Simulation summary

formula & system & method & remark & net growth per cycle of tungsten at a deposition temperature of 300 °C [atoms/nm²] \\
\hline
thermal ALD of W on W(110) from WH2Cp2, then CH3CH2I, then H2 & doses: 10 Pa for 2 s then 100 Pa for 10 s then 100 Pa for 10 s, with 5 s purges & a mean-field microkinetic model on RPBE//rev-vdW-DF2 (worse than guessing on published processes) & this model missed its lab check; the precursor already loosens a ligand as it lands; the model has no sink for the precursor's carbon, so any that stays limits growth; no growth of W, with solid WC favoured; that may be false, as this functional puts deposition too far uphill & 0.00 \\